Computed values

CaCuBi2 [P4/nmm], Sn substituting for Bi (8-fold site), 1 in 16
functional: r2SCAN
cell length a: 4.532 Å
c-axis lattice parameter: 10.00 Å
average of the 8 shortest interatomic distances from the doping site: 3.336 Å
ΔV_atom/V_atom: -0.584 %